Calculated properties

[DD-PBE0] peroxide O-O dimer (self-trapped holes, defect charge +2) in amorphous In-Zn-O (2:1 In:Zn), on atoms within a few Å of an O site at the top of the valence band, originally bonded to Zn at 1.89 Å, In at 2.05 Å, Zn at 2.10 Å, In at 2.19 Å, Fermi level at the conduction band minimum, against the perfect film (remark: a learned potential made the glass; not checked against measurements, and a related check on crystals missed; one site in one model; includes a lasting rearrangement of the glass): ΔEf (charge +2) = 2.99 eV
[RPBE] Al3Ni2 (P-3m1, No. 164), Ni_Al-V_Al pair (remark: the same calculation in r2SCAN missed its lab check on diffusion in compounds; its lowest form is Ni vacancy plus 2 × Ni on Al's site; a lower path may exist): migration energy along c, referenced to the lowest-energy metastable state on the migration path = 1.05 eV, activated-state energy for defect transport in the c direction, measured from the unreconstructed structure = 1.11 eV
[rev-vdW-DF2] SiF4_ads → SiF3_ads + F_ads on silicon-terminated NiSi2(111) (remark: this method missed its lab check): activation energy (Ea) relative to the adsorbed reactant state = 0.97 eV, apparent activation barrier, referenced to the gas-phase reactant = 0.76 eV
[PBEsol ΔSCF on r2SCAN+rVV10 geometries] clean Cu(111) surface, C atom (in C2H5S; bonded to 2 H, C and S) of the adsorbed product of the step EtSH → SEt* + H* (EtSH dissociates at a bond to H), adsorbate coverage of 1.14 per nm² (remark: not checked against measurements; the product may have lower forms): core-level C 1s binding-energy shift (relative to C bonded to 2 H, C and S in gaseous EtSH, after adding the adsorbate-free surface's work function) = -2.08 eV
[transition-state theory on optB88-vdW//r2SCAN+rVV10] amorphous Al2O3 surface bearing 7.2 OH groups per nm², reaction SiMe3Cl → SiMe3* + Cl* (SiMe3Cl = chlorotrimethylsilane), supercell area 1.11 nm², p_gas = 10 Pa (remark: r2SCAN+rVV10 missed its lab check on sticking probabilities; one patch of a glass that a learned potential made; the product can fall back, so it assumes a further step that takes 1 s; the slab has a lower form; with estimated vibrations): log10(net TOF / s⁻¹) at 150 °C, without competing reactions = -9.4, log10(net TOF / s⁻¹) at 250 °C, without competing reactions = -10.4, log10(net TOF / s⁻¹) at 350 °C, without competing reactions = -11.1, log10(net TOF / s⁻¹) at 450 °C, without competing reactions = -11.5
[scalar-relativistic CCSD(T)] an isolated pair of neutral Br and Ta atoms, lowest electronic state found, head-on collision, by centre-of-mass energy (remark: not checked against measurements; lacks spin-orbit coupling, which matters here): minimum internuclear distance at a collision energy of 30 eV = 1.436 Å, minimum internuclear distance at a collision energy of 100 eV = 1.166 Å
[r2SCAN meta-GGA] excess Al atom in non-crystalline La2Si2O7, total cell charge +1, mean over cells of the lowest-energy site (remark: this method missed its lab check; a learned potential made the glass): nearest-neighbour distance from Al = 1.81 Å
[rev-vdW-DF2//r2SCAN+rVV10] Si0.5Ge0.5(100)-(2×1), with one F on each dimer atom, etch step F2(g) → F (on a further Ge) + F (on the site's own Ge), with none of the surface's bonds parted (the first reaction of F2 near the Ge-Si dimer bond of (*Ge)2(*SiF)GeF), 1.22 nm² cell (remark: not checked against measurements; one random arrangement of the alloy): binding energy of the reactant on the surface before reaction (negative if bound) = -0.13 eV
[ωB97M-V//ωB97X-D3(BJ)] the gas-phase dissociation SiH2FI⁺ → SiHFI⁺ + H (remark: not checked against measurements): 0 K dissociation energy = 1.87 eV
[ωB97M-V/SMD//B3LYP-D4 with 12 explicit outer waters plus a DLPNO-CCSD(T) correction found without them] [Bi(H2O)8]³⁺(aq) + C2O4²⁻(aq) ⇌ [Bi(C2O4)(H2O)6]⁺(aq) + 2 H2O, ligand, in any protonation state: oxalate (remark: the same calculation in ωB97M-V/SMD missed its lab check; the method's mean absolute error on like measurements is 2.3 log units): log K for binding at 25 °C = 17.0
[rev-vdW-DF2//r2SCAN+rVV10] GeH4 on the bare AlN(10-10) surface, intact molecule, surface coverage 1.08 nm^-2 (remark: not checked against measurements; at best metastable, as a reacted form is lower in r2SCAN+rVV10): adsorption energy, negative when adsorption is favourable = -0.51 eV
[HSE06 on r2SCAN geometries] a-InGaZnO4, In atom (neighbours O at 2.07, 2.14, 2.20, 2.24, 2.40 and 2.51 Å; H at 2.13 Å; nearest metal In at 3.21 Å; 2.13 Å from the defect) at interstitial H (charge 0; as H on metal; nearest metals Zn at 1.7 Å, In at 2.1 Å, In at 2.7 Å, In at 3.1 Å and Ga at 3.3 Å) (remark: a learned potential made the glass; the structure isn't a minimum in HSE06; this form is never the stable one in HSE06): Ns↑ − Ns↓ in the atom's PAW sphere = -0.007 electrons, p contribution to the atom's net spin in its projector augmented-wave (PAW) sphere = 0.004 electrons, spin-up minus spin-down d occupation in the atom's PAW sphere = 0.011 electrons